First-principles data

crystal & symmetry & method & mean distance from the Ru site to its 6 nearest neighbours [Å] \\
\hline
RuNa$_2$O$_3$ & C2/m & PBE & 2.047 \\
NiRuGeSi & P2$_1$/m & PBE & 2.461 \\
HfRuTi2O8 & P2 & PBE & 2.003 \\
NbV$_2$RuO$_8$ & C2/m & PBE & 2.032 \\